With optPBE-vdW, we obtain for V4Rh4ZnIn3 (I4mm) (remark: doubtful: the cell and its end members may not have kept one structure) an energy of mixing ΔE_mix (reference states: VRhZn and VRhIn, both in space group P4/nmm) of 6.995 meV/atom.